Calculated properties

crystal; system; theory; remark; result
CH₃NHC on Ru(0001); -; rev-vdW-DF2; -; "Bader charge on the adsorbate (net) -0.34 e; work-function difference between the surface with and without the adsorbate, one adsorbate per 1.02 nm² -0.89 eV; harmonic ν_max of the adsorbate 3366 cm-1"
a-Al₂O₃/a-InGaZn₄O₇ interface with a nearby oxygen vacancy; a-Al₂O₃ side, 0.2 Å from interface 1, local coordination 1 Al + 1 Ga + 2 Zn; HSE06; "one site in one model; a metastable level; a nearby site is lower; a lower state of another sort isn't counted; not converged with the cell's size; this method missed its lab check; includes rebonding"; "vertical transition level relative to the a-InGaZn₄O₇ valence band maximum, q = 0 → +1 0.25 eV; lattice relaxation energy following the vertical 0 → +1 transition 1.96 eV; ΔQ (+1/0) 13.1 amu^½ Å"
H₂O_ads + O_ads → 2 OH_ads on the (0001) surface of cobalt; -; harmonic transition-state theory on rev-vdW-DF2; this method missed its lab check on barriers; log10 of the reverse rate constant in s⁻¹ at 300 °C, per site at unit coverages 8.1
gaseous H3PO4; name: phosphoric acid; binary-encounter-Bethe (BEB) theory on Hartree-Fock orbitals with an ωB97M-V threshold; not checked against measurements; "electron-impact TICS at 12 eV 0.0658 Å²; electron-impact TICS at 15 eV 0.466 Å²; electron-impact TICS at 20 eV 1.74 Å²; electron-impact TICS at 30 eV 4.46 Å²; electron-impact TICS at 50 eV 7.30 Å²; electron-impact TICS at 70 eV 8.38 Å²"
shorted BaTiO₃ FeCAP (P4mm phase, (001) orientation) with SrO-terminated SrRuO₃(001) on both sides; 9 cation planes thick, ending in TiO2, cubic perovskite SrRuO3 strained to fit the film, abrupt single-domain model, polarity named as it started; r²SCAN+rVV10; "not checked against measurements; the film is so thin that its interfaces distort its middle; the film lost most of its polarization as it relaxed"; out-of-plane E-field in the film (negative if depolarizing) -0.5 MV/cm
adsorbed Ru2 cluster on fully passivated Si(100)-(2×1) with one Si–OH and one Si–H bond per dimer and every OH on the same side of the dimer row; lowest-energy structure found, surface reactions included; r²SCAN+rVV10; "this method missed its lab check; an atom lies within the surface; it reacts with the surface, and a lower structure may well be missing"; "binding energy per atom relative to isolated adatoms (positive = bound) 0.13 eV; per-atom energy with the bulk metal as zero 1.52 eV; binding energy per atom relative to free atoms (positive = bound) 5.15 eV"
amorphous 10:1:1 indium-gallium-zinc oxide; O atom (bonded to 3 In at 2.06 to 2.09 Å), non-defective cell, melt-quench realization 3; HSE06 on r²SCAN geometries; "such values missed their lab check; a learned potential made the glass"; ¹⁷O quadrupolar coupling constant C_Q 5.02 MHz
amorphous InGaZnO₄ cooled from the melt at 3 K/ps; Ga atom (bonded to 4 O at 1.83 to 1.92 Å), non-defective cell, melt-quench realization 8; LAK on r²SCAN geometries; "such values missed their lab check; a learned potential made the glass"; C_Q (e²qQ/h) of ⁷¹Ga 13.2 MHz
MoOF₃ on Mo(111); -; detailed balance with unit sticking on optB88-vdW//rev-vdW-DF2; "the same calculation in rev-vdW-DF2 missed its lab check on binding energies; some starts fell apart, so it may be short-lived"; "log10 of the thermal desorption rate constant k_des in s⁻¹ at 200 °C -39.7; log10 of the thermal desorption rate constant k_des in s⁻¹ at 300 °C -29.4; log10 of the thermal desorption rate constant k_des in s⁻¹ at 400 °C -22.2"
gaseous ReCl5; -; ωB97M-V//PBE0-D3(BJ); -; EBS(MS = 0) − E(S = 1) 30.5 kJ/mol
Zr-O bond breaking by H₂SO₄(aq) in ZrO₂ modeled as a Zr(OH)₃-OZr(OH)₃ cluster; with 3 extra waters treated explicitly, 1 mol L⁻¹ preassembled etchant, metal first coordinates the incoming group; LC-ωPBE-D3(BJ)/SMD//B3LYP-D4; "this method missed its lab check; includes the metal's uptake of water; the metal may hold too few waters; forms with a further bridge, which can be much lower, were left out"; "ΔG of the reactant complex vs. separated reactants (25 °C) -120.9 kJ/mol; relative Gibbs energy of TS1 (Zr-O formation, 25 °C, separated reactants taken as zero) -93.6 kJ/mol; ΔG of the first intermediate (bond unbroken, new non-aqua ligand on the metal) vs. separated reactants at 25 °C -157.2 kJ/mol; Gibbs energy of the 2nd intermediate with respect to the infinitely separated reactants at 25 °C (bond retained, new group other than water coordinated to the metal) -123.6 kJ/mol; ΔG(TS3, Zr–O cleavage) vs. separated reactants at 25 °C -108.3 kJ/mol; Gibbs free energy of the product complex relative to the separated reactants at 25 °C -111.7 kJ/mol"
hydroxylated m-ZrO₂(1̄11) with 2.3 terminal OH, 2.3 bridging OH and 2.3 adsorbed H₂O per nm²; "band of the bend of OH bonded to two Zr (the higher in wavenumber of 2 such; 3 modes per cell), simulation cell of 1.3 nm²"; r²SCAN+rVV10; not checked against measurements; absolute IR intensity A per cell (E-field perpendicular to the surface) 12 km/mol
baddeleyite-type hafnia; C–Zr complex (C_O–Zr_Hf), charge +3, at a 3-fold site of O, C1 symmetry, local vibrational mode: the 2nd highest of 2, mainly a stretch of O-C; r²SCAN; -; "KE(defect C)/KE(mode) 0.64; normalized kinetic energy distribution (KED) weight in the mode for a neighboring O atom 1.41 Å away from the defect's C 0.26; normalized kinetic energy distribution (KED) weight in the mode for a neighboring O atom 1.39 Å away from the defect's C 0.05"
low-cristobalite SiO₂(101) with 4.9 single silanol groups per square nanometre; reaction O-H* + RuCp2 → O-Ru(C5H5)* + CpH (first ligand exchange), surface supercell of 1.63 nm²; RPBE//r²SCAN+rVV10; not checked against measurements; "adsorption energy before reaction (negative if bound) 0.20 eV; reaction energy after desorption of the gaseous product, relative to the separated reactants 2.17 eV; ΔE_rxn from the separated reactants to the separated products, at the most favourable site found 2.17 eV; reaction energy to the adsorbed product state, referenced to the separated reactants, before desorption 1.58 eV; energy of desorption of the gaseous product 0.60 eV"
the reaction MoOCl2* → MoCl2* + O* on Si-terminated Mo5Si3(110); -; harmonic transition-state theory on RPBE//rev-vdW-DF2; -; "decadic logarithm of the forward rate coefficient in s⁻¹ at 200 °C 4.5; decadic logarithm of the forward rate coefficient in s⁻¹ at 300 °C 6.0; decadic logarithm of the forward rate coefficient in s⁻¹ at 400 °C 7.1; log10 of the reverse rate constant in s⁻¹ at 300 °C, per site at unit coverages 0.7"
formation of N(CH₃)₂* and SiCl₂* from SiCl₂N(CH₃)₂* on (021)-oriented C49-TiSi₂ with silicon termination (axis convention a < c < b); -; optB88-vdW//rev-vdW-DF2; not checked against measurements; ΔE_rxn (species adsorbed separately) -0.31 eV